Simulation summary

At the HSE06 level, Rb2Pb2Te2Se (C2/m) shows a calculated smallest direct gap of 1.42 eV, a calculated band-gap energy (incl. SOC) of 0.80 eV and a calculated lowest direct bandgap including spin-orbit interaction of 0.97 eV.

At the r²SCAN level, Fe8Sn intermetallic (I4/mmm) shows a reflectivity for light of wavelength 450 nm of 51 %, a reflectivity for light of wavelength 550 nm of 55 %, a reflectivity for light of wavelength 633 nm of 57 % and a reflectivity for light of wavelength 650 nm of 57 %.

According to r²SCAN, Zr6Co5Rh intermetallic (Cmmm) has a formation energy per atom of -0.40 eV atom⁻¹.

According to r²SCAN, Mn5Ga6 intermetallic (C2/m) has a density of states at the Fermi level of 0.47 per eV per atom.